[r2SCAN] wurtzite AlN, complex formed by B on the Al site and the H interstitial (B_Al–H_i), charge -1, Cs symmetry, local vibrational mode: the 5th highest of 5, mostly of atoms other than the defect's H and B, in a phonon gap: squared amplitude of the normalised mass-weighted eigenvector on one Al atom at a distance of 1.83 Å from the defect H = 0.03
[r2SCAN] hexagonal GaN, complex formed by S on the N site and the H interstitial (S_N–H_i), charge 0, Cs symmetry, local vibrational mode: the 2nd highest of 3: proportion of the vibrational mode's kinetic energy localised on the hydrogen of the defect = 0.95, vibration angle of the defect's H atom with respect to the c-axis = 89 degrees
[r2SCAN] alpha-Al2O3, complex formed by a missing O atom and the H interstitial (v_O–H_i), charge +1, C2 symmetry, local vibrational mode: the 3rd highest of 3 (remark: the H fills the vacancy): proportion of the vibrational mode's kinetic energy localised on the hydrogen of the defect = 0.92, vibration angle of the defect's H atom with respect to the c-axis = 42 degrees
[r2SCAN] β-Si3N4 (space group No. 176), complex formed by C on the Si site and the H interstitial (C_Si–H_i), charge -3, C1 symmetry, local vibrational mode: the 3rd highest of 3 found about its light atoms, a bend or wag of H across its bond to C (remark: further local modes may be missing): proportion of the vibrational mode's kinetic energy localised on the hydrogen of the defect = 0.80, squared amplitude of the normalised mass-weighted eigenvector on one N atom at a distance of 1.53 Å from the defect C = 0.07, proportion of the vibrational mode's kinetic energy localised on the carbon of the defect = 0.07, squared amplitude of the normalised mass-weighted eigenvector on one N atom at a distance of 1.51 Å from the defect C = 0.04, vibration angle of the defect's H atom with respect to the c-axis = 31 degrees